Calculated properties

At the DFT-PBE level, InCu2LaBa2O7 [Pmm2] shows a formation energy per atom of -2.01 eV per atom. At the DFT-r2SCAN level, Ni3Co3FeGe [P4mm] (remark: doubtful: it includes the strain energy of another functional's geometry) shows a formation energy per atom of -0.08 eV per atom. According to r²SCAN+D4, Li2Ga2SSe3 [P3m1] has a formation energy per atom of -0.64 eV per atom. According to PET-MAD-S 1.6 (machine-learned potential), AgK2Br3 [P-3m1] has a formation energy per atom of -1.56 eV per atom. At the DFT-PBEsol level, ZnMg3O4 [R-3m] shows a formation energy per atom of -2.43 eV per atom. At the DFT-PBE level, CuAgY2Cl8 [P-4] shows a formation energy per atom of -1.64 eV per atom. According to DFT-PBEsol, MgCdZn2Te4 [Pm] has a formation energy per atom of -0.48 eV per atom. According to SCAN, InB3N2As2 [P3m1] (remark: doubtful: it includes the strain energy of another functional's geometry) has a formation energy per atom of 0.68 eV per atom. According to r²SCAN+rVV10, PbMgS2 [I4/mcm] has a formation energy per atom of -1.06 eV per atom. According to PET-MAD-S 1.6 (machine-learned potential), LaGa6 [Pm-3m] has a formation energy per atom of 0.23 eV per atom. According to MACE-MPA-0 (machine-learned potential), Ga2MoMn [P21/m] has a formation energy per atom of -0.08 eV per atom. At the RPBE level, MnNa6Te4 [P63mc] (ferromagnetic configuration) (remark: doubtful: it includes the strain energy of another functional's geometry) shows a formation energy per atom of -0.86 eV per atom.